Calculated properties

Formula & Space group & System & Functional & Remark & Result \\
\hline
zinc blende gallium(III) arsenide & - & point defect F$_{As}$, spin-polarized, total moment 1 μB at charge state +1 and 0 μB at charge state 0 & r2SCAN & one charge is never the lowest (negative U); it has rearranged away from the named sites; such values missed their lab check & relaxation energy (charge 0, from the geometry of charge +1) 0.77 eV \\
diamond cubic silicon & - & Na$_{i}$-Zn$_{Si}$, spin-polarized, total moment 1 μB at charge state 0 and 0 μB at charge state -1 & r2SCAN & less sure for a partly filled level; depends on the cell's size; such values missed their lab check & relaxation energy (charge 0, from the geometry of charge -1) 0.03 eV; Huang Rhys factor (charge 0, from the geometry of charge -1) 1.1; effective phonon energy (charge 0, along the 0/-1 configuration coordinate) 25 meV; relaxation energy (charge -1, from the geometry of charge 0) 0.04 eV; Huang Rhys factor (charge -1, from the geometry of charge 0) 1.3; effective phonon energy (charge -1, along the 0/-1 configuration coordinate) 29 meV \\
corundum (aluminum oxide) & - & point defect Ta$_{i}$, spin-polarized, total moment 1 μB at charge state +2 and 2 μB at charge state +1 & HSE06 & one charge is never the lowest (negative U); such values missed their lab check & relaxation energy (charge +2, from the geometry of charge +1) 1.10 eV; Huang Rhys factor (charge +2, from the geometry of charge +1) 12; effective phonon energy (charge +2, along the +2/+1 configuration coordinate) 82 meV; relaxation energy (charge +1, from the geometry of charge +2) 1.10 eV; Huang Rhys factor (charge +1, from the geometry of charge +2) 12; effective phonon energy (charge +1, along the +2/+1 configuration coordinate) 82 meV \\
monoclinic hafnia & - & V$_{O}$-V$_{O}$, 4-fold Hf-coordinated O site (mean distance 2.20 Å) and 4-fold Hf-coordinated O site (mean distance 2.20 Å), total magnetic moment 1 μB for q = -1 and 0 μB for q = -2 & r2SCAN & the spin is unsure; such values missed their lab check & relaxation energy (charge -1, from the geometry of charge -2) 0.56 eV; Huang Rhys factor (charge -1, from the geometry of charge -2) 13; effective phonon energy (charge -1, along the -1/-2 configuration coordinate) 28 meV; relaxation energy (charge -2, from the geometry of charge -1) 0.51 eV; Huang Rhys factor (charge -2, from the geometry of charge -1) 12; effective phonon energy (charge -2, along the -1/-2 configuration coordinate) 27 meV \\
wurtzite aluminum nitride & P6$_3$mc & point defect Fe$_{Al}$, spin-polarized, total moment 5 μB at charge state 0 and 4 μB at charge state -1 & DD-r2SCAN & such values missed their lab check & relaxation energy (charge 0, from the geometry of charge -1) 0.74 eV; Huang Rhys factor (charge 0, from the geometry of charge -1) 8.1; effective phonon energy (charge 0, along the 0/-1 configuration coordinate) 85 meV; relaxation energy (charge -1, from the geometry of charge 0) 0.72 eV; Huang Rhys factor (charge -1, from the geometry of charge 0) 8.3; effective phonon energy (charge -1, along the 0/-1 configuration coordinate) 80 meV \\
3C-SiC & F-43m & Ir on Si's site, net spin 0 μB at charge +1 and 1 μB at charge 0 & HSE06 & such values missed their lab check & relaxation energy (charge +1, from the geometry of charge 0) 0.30 eV; Huang Rhys factor (charge +1, from the geometry of charge 0) 4.2; effective phonon energy (charge +1, along the +1/0 configuration coordinate) 61 meV; relaxation energy (charge 0, from the geometry of charge +1) 0.29 eV; Huang Rhys factor (charge 0, from the geometry of charge +1) 4.1; effective phonon energy (charge 0, along the +1/0 configuration coordinate) 62 meV \\
zinc blende ZnSe & F$\bar{4}$3m & point defect Ti$_{Zn}$, spin-polarized, total moment 0 μB at charge state +2 and 1 μB at charge state +1 & r2SCAN & such values missed their lab check & relaxation energy (charge +2, from the geometry of charge +1) 0.31 eV; Huang Rhys factor (charge +2, from the geometry of charge +1) 13; effective phonon energy (charge +2, along the +2/+1 configuration coordinate) 21 meV; relaxation energy (charge +1, from the geometry of charge +2) 0.33 eV; Huang Rhys factor (charge +1, from the geometry of charge +2) 14; effective phonon energy (charge +1, along the +2/+1 configuration coordinate) 22 meV \\
IGZO & P2/m & V$_{Ga}$-Hf$_{In}$, ordered cation arrangement, at the In site with 6 O nearest neighbours, mean distance 2.19 Å, net magnetization 2 μB in charge state 0 and 1 μB in charge state -1 & DD-r2SCAN & one charge is never the lowest (negative U); such values missed their lab check & relaxation energy (charge 0, from the geometry of charge -1) 1.05 eV; Huang Rhys factor (charge 0, from the geometry of charge -1) 36; effective phonon energy (charge 0, along the 0/-1 configuration coordinate) 24 meV; relaxation energy (charge -1, from the geometry of charge 0) 1.35 eV; Huang Rhys factor (charge -1, from the geometry of charge 0) 41; effective phonon energy (charge -1, along the 0/-1 configuration coordinate) 29 meV \\
c-indium(III) oxide & - & point defect Zn$_{In}$, In site with O coordination number 6 and average bond distance 2.19 Å, supercell moment 2 μB for charge +1, 1 μB for charge 0 & DD-r2SCAN & the same atoms are lower as another defect; such values missed their lab check & relaxation energy (charge +1, from the geometry of charge 0) 0.87 eV; Huang Rhys factor (charge +1, from the geometry of charge 0) 28; effective phonon energy (charge +1, along the +1/0 configuration coordinate) 26 meV; relaxation energy (charge 0, from the geometry of charge +1) 1.26 eV; Huang Rhys factor (charge 0, from the geometry of charge +1) 38; effective phonon energy (charge 0, along the +1/0 configuration coordinate) 30 meV \\
beta-silicon nitride & - & O$_{N}$-Al$_{Si}$, N site with Si coordination number 3 and average bond distance 1.73 Å, supercell moment 0 μB for charge 0, 1 μB for charge -1 & HSE06 & one charge is never the lowest (negative U); such values missed their lab check & relaxation energy (charge 0, from the geometry of charge -1) 3.44 eV \\
rock salt magnesia & - & point defect Pd$_{Mg}$, spin-polarized, total moment 0 μB at charge state +2 and 1 μB at charge state +1 & DD-r2SCAN & such values missed their lab check & relaxation energy (charge +2, from the geometry of charge +1) 1.53 eV; Huang Rhys factor (charge +2, from the geometry of charge +1) 21; effective phonon energy (charge +2, along the +2/+1 configuration coordinate) 69 meV; relaxation energy (charge +1, from the geometry of charge +2) 1.67 eV; Huang Rhys factor (charge +1, from the geometry of charge +2) 23; effective phonon energy (charge +1, along the +2/+1 configuration coordinate) 67 meV \\